| crystal | symmetry | system | method | remark | work function [eV] |
|---|---|---|---|---|---|
| NiAgSe3 | - | thin film exposing the (010) face, roughly 12 angstroms thick, using the ordered phase's crystallographic axes, outermost selenium atoms replaced by tellurium | r2SCAN meta-GGA | - | 4.9 |
| TaTi2Si3 | P2/m, no. 10 | (100) surface, 8.4 Å thick | HSE06 hybrid DFT | - | 3.6 |
| Ga2SnBi2 | I4/mmm, no. 139 | (101) surface, 3.7 Å thick | r2SCAN meta-GGA | - | 4.4 |
| RuAl8 | I4/mmm, no. 139 | (101) surface, 14.2 Å thick | DFT (PBEsol) | - | 4.2 |
| Sc5NO5 | C2/m | (100) surface, 14.0 Å film | HISS | - | 2.5 |
| Y3Al | Pm-3m, no. 221 | (311) surface, 8.5 Å thick | r2SCAN+SOC | - | 3.1 |
| B11 TiAg | P4/nmm, no. 129 | (101) surface, 5.4 Å thick | r2SCAN meta-GGA | - | 3.9 |
| VCr2 | I4/mmm, no. 139 | (001) surface, 17.2 Å thick | r2SCAN meta-GGA | doubtful | 3.7 |